Computed values

Sc-doped wurtzite GaN with Sc on 16.7% of cation sites, cell and ions relaxed to zero stress, one Ga40Sc8N48 SQS cell, single ferroelectric domain
functional: HSE06
remark: not checked against measurements
C11: 323 GPa
C12: 137 GPa
C13: 113 GPa
C33: 312 GPa
C44: 88 GPa

amorphous InGaZnO4 of low density (5.24 g/cm³), Ga atom (bonded to 4 O; 2.79 Å from the defect) at interstitial H (charge +1; as a hydroxyl; nearest metals Ga at 2.3 Å, Zn at 2.5 Å, In at 2.6 Å, Ga at 2.8 Å and Zn at 3.4 Å)
functional: LAK on r²SCAN geometries
remark: such values missed their lab check; a learned potential made the glass; includes a lasting rearrangement of the glass
⁷¹Ga quadrupole coupling constant (C_Q): -13.8 MHz

Si-rich hydrogenated amorphous silicon nitride (a-SiN:H, 13 at.% H, Si52N56H16 supercell), reaction Si-N + HF → Si-F + H-N of one molecule with one Si-N bond, single typical site: bond length 1.75 Å, Si under attack with 4 N neighbors, departing N with 3 Si neighbors and angles to the bond of 118° and 127°
functional: r²SCAN+rVV10
remark: this method missed its lab check on reaction energies; the glass is a bond-switching model; the attacked bond doesn't fully break
Gibbs free energy of reaction at 25 °C with each gas at 1 bar: 1.18 eV
Gibbs free energy of reaction at 400 °C with each gas at 1 bar: 1.78 eV
Gibbs free energy of reaction at 900 °C with each gas at 1 bar: 2.55 eV

gaseous GeHI, name: iodogermylene
functional: CCSD(T)//ωB97X-D3(BJ)
VIE: 9.04 eV